With PBEsol on HSE06 geometries, we obtain for a germanium dopant on an aluminum site paired with a germanium dopant on an aluminum site in aluminum nitride (charge +1, spin 1/2, about Cs symmetry, nucleus: Al with 4 N at 1.87 to 1.89 Å, 3.17 Å from the atom with the most spin, mean of 2 alike) (remark: this charge is never the stable one; the isotropic part lacks core polarization) a ²⁷Al Fermi contact coupling A_iso of -6.25 MHz and an axial part b of the aluminum-27 hyperfine interaction (A∥ = A_iso + 2b) of -0.37 MHz.
With optB88-vdW//rev-vdW-DF2, we obtain for the reaction Ir(cod)(Cp)* + O* → Ir(cyclo[CCHCHCHCH])(cod)* + OH* on Ir(211) (cod: 1,5-cyclooctadiene) (remark: the same calculation in rev-vdW-DF2 missed its lab check; an adsorbate's ring lies on the surface, and has nearly left its metal; the barrier may be far too high, as the path may not begin at the reactant's lowest pose) an E_act vs. separately adsorbed reactants of 1.68 eV.
Calculations on the removal of one surface atom as H2O(g) on initially bare α-MoO3(010), after adsorbing 3.1 HCl per nm² (1.29 nm² cell) with RPBE//r2SCAN+rVV10 (remark: not checked against measurements; a rebuilt layer, which a real surface needn't reach; an upper bound; the slab may be too thin) yield a ΔE_removal at the most favorable site found, with any ligands drawn from the surface of 0.42 eV.
With harmonic transition-state theory on RPBE//rev-vdW-DF2, we obtain for the reaction RuH(PF3)2* → Ru(PF3)2* + H* on Al/Ru-terminated RuAl(110) (remark: the saddle has no imaginary mode on a rigid slab) a log10 of the rate constant of the forward reaction in s⁻¹ at 200 °C of 13.0, a log10 of the rate constant of the forward reaction in s⁻¹ at 300 °C of 12.9 and a log10 of the rate constant of the forward reaction in s⁻¹ at 400 °C of 12.9.
Calculations on one impact of a neutral 25 eV Xe atom on GaN(0001) at an Cl coverage of 3/4 relative to the outermost Ga atoms (incident along the normal, on a line that passes 1.42 Å from Cl 1.8 Å above the top and 0.16 Å from Ga 0.1 Å below the top, slab at 0 K) with RPBE on r2SCAN geometries (remark: not checked against measurements; one trajectory, not a mean; too near zero to tell its sign) yield an energy of the relaxed post-impact slab and all outgoing species at rest, relative to the initial slab plus the isolated projectile of -0.02 eV.
Calculations on N on Si's site with added H near the interface of nitrided SiO2 on Si(001) (7.6 Å into the Si from interface 1) with HISS (remark: one site in one model; the passivant doesn't stay bonded at the defect; not checked against measurements) yield an energy change on passivation, with atoms exchanged with H₂ molecules and the Fermi level at the centre of the silicon band gap (negative if energy is released) of -0.75 eV.
With HSE06 on r2SCAN geometries, we obtain for an O atom (bonded to 3 In, 1 Ga and 1 Zn; to 2 In, 1 Ga and 1 Zn without the defect; 2.77 Å from the defect) at an O vacancy with one H 4.4 Å away (charge -1; as H on metal; the missing O was bonded to 3 In; the metals nearest to the vacant site are In at 1.5 Å, In at 2.2 Å, Ga at 2.5 Å, In at 2.7 Å and In at 3.5 Å) in amorphous In-Ga-Zn oxide (In:Ga:Zn = 3:1:2) (remark: such values missed their lab check; a learned potential made the glass; it may ionize in a larger cell; metals trap two of the electrons, and in HSE06 such forms are almost never as stable as charge +1; includes a lasting rearrangement of the glass) a C_Q (e²qQ/h) of ¹⁷O of -3.21 MHz.
Calculations on an O atom (bonded to 2 In and 1 Zn; 1.97 Å from the defect) at interstitial H (charge +1; as a hydroxyl; nearest metals Zn at 2.5 Å, In at 2.6 Å, In at 2.6 Å, In at 3.3 Å and Zn at 3.4 Å) in amorphous In-Ga-Zn-O (In:Ga:Zn = 4:1:1) with r²SCAN (remark: such values missed their lab check; a learned potential made the glass) yield a C_Q (e²qQ/h) of ¹⁷O of 5.31 MHz and an asymmetry ηQ of the quadrupole coupling tensor of 0.64.
With r²SCAN, we obtain for an O atom (bonded to 3 Ga; 2.50 Å from the defect) at interstitial H (charge +1; as a hydroxyl; nearest metals Ga at 2.4 Å, Ga at 2.4 Å, Ga at 2.4 Å, Ga at 2.5 Å and Ga at 2.9 Å) in amorphous Ga-Zn oxide (Ga:Zn = 5:1) (remark: not checked against measurements; a learned potential made the glass; without the cell's charged background, about 0.2 eV higher per unit of positive charge; with the core hole its sign may differ) an O 1s binding energy shift without final-state effects, relative to the O average in the defect-free film of -0.20 eV and a defect-induced initial-state shift in the O 1s binding energy of the same atom of 0.02 eV.
Calculations on the etch step SF6(g) → 2 F (each on 1 Si) + SF4 (on 1 Ge), where the SF4 is held only through its F, with no bond from its S to the surface (SF6 breaking its S-F bond) on bare Si₀.₅Ge₀.₅(100) surface, buckled-dimer p(2×2) phase (1.22 nm² cell) with transition-state theory on rev-vdW-DF2//r2SCAN+rVV10 (remark: not checked against measurements; one random arrangement of the alloy) yield a log base 10 of the number of barrier crossings per second per open site from the gas at 25 °C and 1 Torr of 3.1, a log base 10 of the number of barrier crossings per second per open site from the gas at 250 °C and 1 Torr of 3.1, a log base 10 of the number of barrier crossings per second per open site from the gas at 600 °C and 1 Torr of 3.4, a log10 of the rate constant in s⁻¹ for reaction from the adsorbed state at 25 °C of 10.0, a log10 of the rate constant in s⁻¹ for reaction from the adsorbed state at 250 °C of 11.3 and a log10 of the rate constant in s⁻¹ for reaction from the adsorbed state at 600 °C of 12.0.
With r2SCAN on HSE06 geometries, we obtain for an osmium dopant on a hafnium site in monoclinic hafnium oxide (charge +1, spin 3/2, about C1 symmetry, nucleus: O with 1 Os at 1.95 Å and 2 Hf at 2.19 to 2.22 Å, 1.95 Å from the atom with the most spin) (remark: in a test radical the isotropic part was over 25% off the all-electron value) a ¹⁷O Fermi contact term of -7.64 MHz and a ¹⁷O anisotropic HFCC A_aniso (A∥ = A_iso + 2A_aniso) of -4.84 MHz.
With ωB97M-V/C-PCM//B3LYP-D4, we obtain for OH⁻-mediated Hf–O bond scission in the HfO₂ model cluster Hf(OH)F₂-OHf(OH)₃ in water (3 further explicit waters, etchant at 1 mol/L, hydrolysis) (remark: this method missed its lab check; the metal has fewer neighbors than in many solids, so may react far more easily than its film; the metal may hold too few waters; ωB97M-V's barriers on metals are below measured ones; forms with a further bridge, which can be much lower, were left out) a maximum Gibbs energy rise from the reactants or any minimum to a later transition state at 25 °C of 75.4 kJ/mol and a lg(k/s⁻¹) per bond from Eyring theory at 25 °C and c(etchant) = 1 mol/L of -0.4.